DFT results

1. BSc3Sn (Pm-3m, cubic), structure optimized with r2SCAN: LAK + Boltzmann transport with a constant mean free path (remark: not checked against measurements) transverse orbital magnetoresistance Δρ/ρ (averaged over three axes, with field times mean free path at 100 T nm) 8.1 %, transverse orbital magnetoresistance Δρ/ρ (averaged over three axes, with field times mean free path at 1000 T nm) 170 %, longitudinal orbital magnetoresistance Δρ/ρ (averaged over three axes, with field times mean free path at 100 T nm) 4.1 %, longitudinal orbital magnetoresistance Δρ/ρ (averaged over three axes, with field times mean free path at 1000 T nm) 45 %
2. bare (110) face of molybdenum, reaction Ru(PhEt)(Et-chd) → C16H21Ru* + H* (by C-H scission; Ru(PhEt)(Et-chd) = (1-ethyl-1,4-cyclohexadiene)(ethylbenzene)ruthenium), supercell area of 1.12 nm²: RPBE//r2SCAN+rVV10 (remark: not checked against measurements) reaction energy (from the separated reactants to the adsorbed products) -1.44 eV
3. α-cristobalite SiO2(101) with 4.9 single silanols per nm², etch step (*O)3Sn(OH) + HF(g) + H2O(g) → (*O)3SnF + H2O(g) + H2O(g) (HF replacing OH, with H2O as the proton's relay; Sn in place of the reacting Si atom), 1.63 nm² cell: HSE06-D3(BJ)//r2SCAN+rVV10 (remark: the saddle covers only a later part of the step) calculated gap of the thin slab with its surface states (at the transition state) 5.79 eV
4. β-Si3N4(0001) with 6.0 NH2 and 6.0 NH per nm², reaction N-H* + SiMe2(NMe2)2 → N-SiMe2(NMe2)* + HNMe2 (first ligand exchange), 1.50 nm² cell: rev-vdW-DF2//r2SCAN+rVV10 (remark: not checked against measurements) adsorption energy before reaction (negative if bound) -0.53 eV, reaction energy (from the separated reactants to the separated products) -0.30 eV, reaction energy (from the separated reactants to the separated products, at the best site found) -0.37 eV, reaction energy (from the separated reactants to the adsorbed products, before desorption) -0.60 eV, desorption energy of the gaseous product 0.30 eV
5. rock salt MgO, interstitial B (B_i), optimal growth conditions for doping, B at -0.05 eV on a chemical-potential scale where the pure element is 0: r2SCAN with HSE06 band edges (remark: a lower state may be missing; not checked against measurements) formation energy with Fermi level at valence band top (charge +2) -0.45 eV, formation energy with Fermi level at valence band top (charge +1) 3.50 eV, formation energy with Fermi level at valence band top (charge 0) 7.93 eV, formation energy with Fermi level at valence band top (charge -1) 13.24 eV, formation energy with Fermi level at valence band top (charge -2) 20.05 eV
6. isolated V atom on unsupported graphene with a divacancy whose rim has 4 C sites occupied by O, in the ground-state configuration: r2SCAN+rVV10 distance from the sheet's mid-plane 0.00 Å, Bader charge of V 1.78 e, Hirshfeld moment of V 0.86 μB, net spin moment 1 μB, shortest V-O distance 1.85 Å, shortest V-C distance 1.88 Å
7. CH4 adsorbed on fluorinated anatase TiO2(101), with 5.2 terminal F and 5.2 bridging F per nm², coverage 0.86 per nm², intact: rev-vdW-DF2//r2SCAN+rVV10 (remark: not checked against measurements) adsorption energy (negative if bound) -0.10 eV
8. dissociation equilibrium [In(C2HO4)(H2O)6]²⁺ ⇄ H⁺ + [In(C2O4)(H2O)4]⁺ + 2 H2O in aqueous medium, ligand, in any protonation state: oxalate: r2SCAN-D4/SMD//B3LYP-D4 with no outer waters and a literature proton hydration energy (remark: the same calculation in ωB97M-V/SMD missed its lab check; the method's mean absolute error on like measurements is 4.0 log units) pKa at 25 °C -7.5
9. hydrolytic cleavage of the silicon–oxygen bond of the SiO2 model compound Si(OSiH3)2(OH)-OSiH3 facilitated by aqueous H2SO4, microsolvated by 3 additional H2O, c(preassociated etchant) = 1 mol/L, associative path: LC-ωPBE-D3(BJ)/SMD//B3LYP-D4 (remark: this method missed its lab check) Gibbs energy of the reactant complex relative to the separated reactants (25 °C) 31.7 kJ/mol, Gibbs energy of the first transition state relative to the separated reactants (Si-O forms, 25 °C) 74.2 kJ/mol, Gibbs energy of the first intermediate relative to the separated reactants (adduct, 25 °C) 69.4 kJ/mol, Gibbs energy of the second intermediate relative to the separated reactants (adduct, 25 °C) 62.6 kJ/mol, Gibbs energy of the third transition state relative to the separated reactants (Si-O breaks and H transfer, 25 °C) 70.0 kJ/mol, Gibbs energy of the product complex relative to the separated reactants (25 °C) 43.8 kJ/mol
10. amorphous In-Zn-O with In:Zn = 1:3, O atom (bonded to 2 In and 2 Zn; 3.07 Å from the defect) at an O vacancy holding two H (charge +2; as one H on metal and a hydroxyl; the missing O was bonded to 1 In and 3 Zn; nearest metals Zn at 2.0 Å, Zn at 2.3 Å, Zn at 2.4 Å, In at 2.4 Å and Zn at 3.2 Å): LAK on r2SCAN geometries (remark: such values missed their lab check; a learned potential made the glass; the sign means little, as η is near 1) quadrupole coupling C_Q of ¹⁷O 3.18 MHz
11. amorphous In2O3, In atom (neighbours O at 2.04, 2.06, 2.09 and 2.10 Å; nearest metal In at 3.29 Å; 2.84 Å from the defect) at interstitial H (charge +1; as a hydroxyl; nearest metals In at 2.7 Å, In at 2.8 Å, In at 3.1 Å, In at 3.2 Å and In at 3.2 Å): HSE06 ΔSCF on r2SCAN geometries (remark: not checked against measurements; a learned potential made the glass; includes a lasting rearrangement of the glass; without the cell's charged background, about 0.2 eV higher per unit of positive charge) core-level In 3d binding-energy shift (relative to its element's mean in the defect-free film) 0.93 eV
12. gaseous InCl(NEt2), name: chloro(diethylamido)indium: binary-encounter-Bethe (BEB) theory on Hartree-Fock orbitals with an ωB97M-V threshold (remark: not checked against measurements) electron-impact ionization rate coefficient (Maxwellian electrons, kT = 2 eV) 7e-16 m³/s, electron-impact ionization rate coefficient (Maxwellian electrons, kT = 3 eV) 4.8e-15 m³/s, electron-impact ionization rate coefficient (Maxwellian electrons, kT = 5 eV) 2.8e-14 m³/s, electron-impact ionization rate coefficient (Maxwellian electrons, kT = 10 eV) 1.4e-13 m³/s
13. gas-phase dissociative ionization e⁻ + SiCl4(PMe3) → SiCl4 + PMe3⁺ + 2 e⁻: ωB97M-V//ωB97X-D3(BJ) (remark: not checked against measurements) thermochemical threshold energy at 0 K 7.93 eV
14. gas-phase ion-pair formation e⁻ + MoMeF → MoF⁺ + CH3⁻ + e⁻: ωB97M-V//ωB97X-D3(BJ) (remark: not checked against measurements) thermochemical threshold energy at 0 K 10.25 eV
15. SbCl⁻ formation by electron attachment to gas-phase SbOCl with loss of a neutral oxygen atom: ωB97M-V//ωB97X-D3(BJ) (remark: not checked against measurements) thermochemical threshold energy at 0 K 2.78 eV
16. Ge(100) (2×1) reconstructed surface with every dimer atom capped by one H, GeH4 adsorbed, supercell area of 1.28 nm²: transition-state theory on r2SCAN+rVV10 (remark: not checked against measurements) log10 of the rate constant of molecular desorption in s⁻¹ (150 °C) 12.8